Calculated properties

formula; symmetry; case; method; result
monoclinic In₂GaAlSe₆(110) surface; C2/c, #15; 8.7 Å film; r2SCAN+rVV10; electron affinity 4.4 eV
orthorhombic LaPdIn₂(001) surface; Cmcm, #63; 11.2 Å film; HSE06; mean density of states in a window of roughly ±0.2 eV centred on EF 0.472 states/eV per atom